DFT (LDA) run on tetragonal barium dioxide, (001)-oriented surface, film thickness 13.7 Å (remark: doubtful: it includes the strain energy of another functional's geometry) finished: E_surf = 0.43 J/m^2
DFT-HSE06 run on SnSSe [C2/m], sheet, 2 layers finished: E_vac − E_VBM = 6.61 eV
WC run on AlIn3P4 [P-43m] finished: B_0 = 71 GPa
HSE06@PBE run on CdHgZnTe3 [Imm2], (100) surface, 9.0 Å film finished: EA = 3.73 eV